DFT results

r2SCAN on HSE06 geometries run on alpha-quartz SiO2, F(O)-F(i), charge -1, spin 1/2, about C1 symmetry, nucleus: O with 2 Si at 1.59 to 1.69 Å, 3.95 Å from the atom with the most spin (remark: this charge is never the stable one) finished: quadrupole coupling eQVzz/h of ¹⁷O = -5.29 MHz, net spin on the atom (in its Voronoi cell) = 0.009 electrons